DFT results

With LDA+SOC, we obtain for AgSn$_{2}$ (R$\bar{3}$m, #166) (remark: doubtful) a mean Fermi velocity of 9.836 10⁵ m/s.

With OFR2, we obtain for Ta$_{2}$TiW (Fm$\bar{3}$m, #225) (in the Ta$_{2}$WRu lattice) (remark: doubtful) a mean Fermi velocity of 4.849 10⁵ m/s.

With HSEsol, we obtain for NTi$_{2}$ (P$\bar{3}$m1, #164) (in the Hf$_{2}$N lattice) a mean Fermi velocity of 3.495 10⁵ m/s.

Calculations on MoRu (Pm$\bar{3}$m, #221) with DFT-LDA yield a mean Fermi velocity of 3.353 10⁵ m/s.

Calculations on LaS$_{2}$Sc (R3m, #160) with DFT (PBEsol) (remark: doubtful) yield a mean Fermi velocity of 3.711 10⁵ m/s.